Calculated properties

| formula | theory | remark | result |
|---|---|---|---|
| a-S₆₂As₃₈ | r2SCAN | a learned potential made the glass | low-frequency dielectric constant 8.442 |
| a-In₂O₃-ZnO-MgO (molar ratio 22.7:45.4:31.9) | r2SCAN | a learned potential made the glass | low-frequency dielectric constant 12.861 |
| amorphous Ge40Te39S21 | r2SCAN | a learned potential made the glass | low-frequency dielectric constant 21.509 |
| a-HfO₂-Lu₂O₃ (molar ratio 84.4:15.6) | r2SCAN | a learned potential made the glass | low-frequency dielectric constant 17.571 |
| a-SiO₂-CaO-P₂O₅ (molar ratio 73.9:17.4:8.7) | r2SCAN | a learned potential made the glass | low-frequency dielectric constant 4.774 |
| a-In₂O₃-SnO₂-Ga₂O₃-ZnO (molar ratio 40.4:42.6:6.6:10.3) | r2SCAN | a learned potential made the glass | low-frequency dielectric constant 15.572 |
| a-Ta₂O₅-La₂O₃-HfO₂ (molar ratio 54.3:18.1:27.6) | r2SCAN | a learned potential made the glass | low-frequency dielectric constant 19.857 |
| a-Te₈₆Ge₁₄ | r2SCAN+rVV10 | a learned potential made the glass | ε_s 37.8 |
| amorphous Al35La35Zr30 oxide | r2SCAN | a learned potential made the glass | low-frequency dielectric constant 18.248 |
| amorphous Zn48Al26In19Sn7 oxide | r2SCAN | a learned potential made the glass | low-frequency dielectric constant 12.129 |
| a-In₂O₃-Ga₂O₃ (32 mol% Ga₂O₃, balance In₂O₃) | r2SCAN | a learned potential made the glass | low-frequency dielectric constant 15.800 |
| amorphous Si52Sr17Al16Y15 oxynitride with 7% N | r2SCAN | a learned potential made the glass | low-frequency dielectric constant 8.612 |